DFT results

Compound & Symmetry & System & Method & Remark & Result \\
\hline
TaPd2 & Immm & Al substituting for Pd, 1 in 18 & r2SCAN-L & doubtful: it includes the strain energy of another functional's geometry & energy of substitution -0.10 eV \\
Y3GaO & Pm-3m & neutral Ga-on-Y antisite, 40-atom cell & r2SCAN+SOC & - & electronic DOS in a window of about ±0.4 eV centered on the Fermi energy 0.564 states/eV per atom \\